Computed values

## 4H-SiC (P63mc, hexagonal), complex formed by a vanadium-on-silicon substitution and a carbon monovacancy, C at the h site, Si at the k site, total moment 1 μB for q = +2 and 2 μB for q = +1, metastable geometry for q = +1
DD-r2SCAN results
remark: such barriers missed their lab check, and real ones can be far lower
ΔEb for hole capture, q = +1 (classical, from potential energy curves along the configuration coordinate): 0.01 eV
non-radiative hole-capture barrier by Marcus theory, starting from charge state +1: 0.01 eV